| compound | symmetry | system | theory | remark | result |
|---|---|---|---|---|---|
| IrPd<sub>2</sub>NiSi<sub>2</sub> | No. 156 | (11-20) facet, 7.9 Å film | DFT-r2SCAN | - | density of states within about 0.2 eV of the Fermi level 0.508 states/eV per atom |
| TaNb<sub>5</sub>N<sub>6</sub> | No. 187 | - | optB88-vdW | doubtful: it includes the strain energy of another functional's geometry | formation energy -1.33 eV per atom |
| wolframite-type ScNbO4 | P2/c | neutral Sc interstitial, 24-atom cell | DFT-PBEsol | - | net spin moment of the cell 1 μB; largest spin moment on one atom 0.177 μB |
| Sn2GeSe6 | C2/m | sheet, 2 layers | PBE+D3 | - | theoretical smallest direct gap 0.259 eV |